DFT results

formula  space group  case  functional  remark  result
SiCl3CH3(ads) → CH3(ads) + SiCl3(ads) on C49-TiSi2(021) (Si termination, a < c < b)  -  -  optB88-vdW//rev-vdW-DF2  the same calculation in rev-vdW-DF2 missed its lab check  transition-state energy relative to the adsorbed reactant 1.81 eV; ETS relative to the gas-phase reactant 1.32 eV
Al3Y  P63/mmc  stoichiometric crystal  r2SCAN + transition-state theory with r2SCAN vibrations  this method missed its lab check on diffusion in compounds; a lower path may exist  Ea(Y, ⊥ c, 300 °C) for net transport, non-tracer 5.52 eV; log10 of the mass-transport (not tracer) diffusion coefficient of Y in cm²/s at 100 °C in the basal plane -72.2; log10 of the mass-transport (not tracer) diffusion coefficient of Y in cm²/s at 300 °C in the basal plane -46.2; log10 of the mass-transport (not tracer) diffusion coefficient of Y in cm²/s at 400 °C in the basal plane -39.0; pre-exponential factor of the net-transport (non-tracer) diffusion coefficient of Y in the basal plane 200 cm²/s; activation volume for net-transport (non-tracer) diffusion of Y in the basal plane 1.61 atomic volumes
gas-phase reaction La(EtCp)3 → La(EtCp)2 + EtCp  -  -  r2SCAN-D4//PBE0-D3(BJ)  not checked against measurements  bond dissociation enthalpy, ΔH_298 393.9 kJ/mol
anatase TiO2 with 3 Ga_Ti + 1 Ga_i per 12 f.u.  -  lowest in energy of the arrangements tried, cell shape and volume relaxed, space group P1, parent anatase cell axes with a ≤ b  r2SCAN+rVV10  not checked against measurements  cell length a 3.815 Å; cell parameter along the b axis 3.835 Å; lattice parameter c 9.452 Å; V per formula unit 34.57 Å3; max. cell-angle deviation from 90° 0.1 deg
rutile TiO2  -  (001) film clamped to the lattice of RhO2, space group P42/mnm, the ideal rutile cell's axes a ≤ b  DFT-LDA  not checked against measurements  cell length a 4.428 Å; cell parameter along the b axis 4.428 Å; lattice parameter c 2.978 Å; V per formula unit 29.20 Å3
amorphous In-Ga-Zn oxide (In:Ga:Zn = 4:2:3)  -  96 O atoms, defect-free, quenched sample 4  DFT (r2SCAN)  not checked against measurements; a learned potential made the glass  mean initial-state O 1s core-level shift (CLS) of the 5 sites with 1 In and 3 Zn nearest neighbours, relative to the mean binding energy of all O sites 0.02 eV
NF3 adsorbed on hydroxylated monoclinic HfO2(-111), with 2.3 terminal OH, 2.3 bridging OH and 2.3 H2O per nm²  -  coverage 0.76 per nm², reacted: split into NOF (with O from the surface, unbound) and 2 × F (on Hf), 2 F-N bonds opened  HSE06-D3//r2SCAN+rVV10  not checked against measurements; other products may be lower  reactive adsorption energy E_ads vs. gas-phase adsorbate (more negative = stronger binding) -4.74 eV
H-terminated Co(0001) with one H atom in every fcc hollow  -  reaction SiMe3(NMe2) → SiMe3* + NMe2* (with further changes of bonds; SiMe3(NMe2) = (dimethylamino)trimethylsilane), surface cell area 0.84 nm²  r2SCAN+rVV10  -  QTAIM charge of the reacting Si atom at the transition state 2.79 e; QTAIM charge of the reacting N atom at the transition state -1.04 e